According to MACE-MPA-0 (machine-learned potential), monoclinic CuZnO2 (space group Cm, no. 8) has a wavenumber of the lowest-lying optical phonon at the Brillouin zone centre (negative if imaginary) of 65.27 cm-1. According to WC, orthorhombic ordered Mg0.5Zn0.5O (space group Pmn21, no. 31) has a wavenumber of the lowest-lying optical phonon at the Brillouin zone centre (negative if imaginary) of 94.29 cm-1. According to vdW-DF-cx, cubic diamond (C) ((001)-plane biaxial strain: +3.6%, cell clamped out of plane) has a wavenumber of the lowest-lying optical phonon at the Brillouin zone centre (negative if imaginary) of 1198 cm-1. At the PET-MAD-S 1.6 (machine-learned potential) level, a freestanding sheet of TaSe2 (-1% in-plane uniaxial strain perpendicular to the shortest lattice vector) shows a wavenumber of the lowest-lying optical phonon at the Brillouin zone centre (negative if imaginary) of 126.8 cm-1.